Computed values

| compound | case | method | remark | result |
|---|---|---|---|---|
| S substituting for Si at the (114)[1-10] symmetric tilt grain boundary in C11b MoSi2 | one solute atom per 0.81 nm² | RPBE | not checked against measurements | ΔE_seg for the lowest-energy segregation site, bulk MoSi2 substitutional reference (negative = attractive) -1.23 eV |
| Mo substituting for Si at the coincidence interface of tetragonal MoSi2(110) with Si-terminated 3C-SiC(111) | substituting on the most open Si site, one antisite atom per 0.71 nm², matched at 4:9 surface cells, rotated by 0.1°, SiC strained by -2% and -2.3% | r²SCAN | not checked against measurements; an idealized interface, with no sites tried inside the SiC | ΔE_seg from a substitutional site in bulk MoSi2 (negative = attractive) -2.78 eV |
| S substituting for Mo at the metastable form of the coincidence interface of tetragonal MoSi2(110) with O-terminated α-quartz SiO2(0001) | one solute atom per 1.59 nm², matched at 9:7 surface cells, rotated by 19°, SiO2 strained by 4.4% and 4% | r²SCAN | not checked against measurements; an idealized interface, with no sites tried inside the SiO2; the partner has distorted; the clean interface may be only metastable; the host has moments that may be an artifact; the solute relaxes over 1 Å off that site | ΔE_seg for the lowest-energy segregation site, bulk MoSi2 substitutional reference (negative = attractive) -6.80 eV |
| Si substituting for Mo at the coincidence interface of tetragonal MoSi2(110) with Ti(0001) | one antisite atom per 0.71 nm², matched at 4:9 surface cells, rotated by 0.1°, Ti strained by 2.8% and 2.5% | PBEsol | not checked against measurements; an idealized interface, with no sites tried inside the Ti | ΔE_seg for the lowest-energy segregation site, bulk MoSi2 substitutional reference (negative = attractive) -4.52 eV |